DFT results

Compound, Symmetry, Functional, Remark, Energy of mixing from LaSi2TaO8 and LaGe2TaO8 in the I-4m2 structure [meV/atom]
LaSiGeTaO8, I-4m2, GGA-PBE, doubtful: it includes the strain energy of another functional's geometry, 11.25